First-principles data

crystal  space group  case  functional  D(E) averaged from about 0.4 eV below to about 0.4 eV above E$_{F}$ [states/eV per atom]
LaCu2Ge2  I4/mmm  neutral Ge vacancy, 25-atom cell  DFT (r2SCAN)  0.337